Calculated properties

formula; symmetry; system; method; remark; EA [eV]
cobalt phosphoselenide; Pbca, #61; (001) surface plane, top layer Se, then Co, from the bulk band edges; HSE; -; 4.07
CdGa4As4Se; R3m; (11-20) surface, ending in CdGa4As4Se over CdGa4As4Se, from the bulk band edges; r²SCAN; -; 4.44
CoLaSeO6; P312, #149; (11-22) surface plane, top layer O, then 2 O, from the bulk band edges; HSE; -; 2.88
caesium silver antimony chloride double perovskite; -; (110) surface plane, top layer a half layer of Cl, then Cs2AgSbCl2, from the bulk band edges; r²SCAN+rVV10; -; 4.15
alpha-manganese(II) molybdate; C2/m, #12; (001) surface plane, top layer O, then Mo, from the bulk band edges; r²SCAN+U; -; 4.29
SnSr2GeTe4; P2/m, #10; (001) surface plane, top layer a half layer of SnGe, then 2 Te, from the bulk band edges; HSE; -; 3.17
β-lanthanum scandium borate; -; (11-23) surface plane, top layer 2 O, then B, a half layer of Sc, a half layer of O, a half layer of O, Sc, a half layer of B, O, a half layer of O and O, from the bulk band edges; HSE; -; 1.08
NbNaS2; P6_3/mmc, #194; (10-10) surface plane, top layer a half layer of NaNb, then S, from the bulk band edges; HSE; -; 1.99
PbSe3; P2_1/m, #11; (001) surface plane, top layer Se, then Se and Se, from the bulk band edges; HSE; -; 4.37
AlMgLa3S7; P6_3, #173; (10-10) surface plane, top layer S, then S and La, from the bulk band edges; HSE; -; 3.12
Ba3Te4O11; P-1, #2; (001) surface plane, top layer Te, then BaO3, from the bulk band edges; r²SCAN; -; 1.50
Nd2NCl3; Pbcn, #60; (100) surface plane, top layer Cl, then Nd, from the bulk band edges; HSE; 4f levels left out; 2.91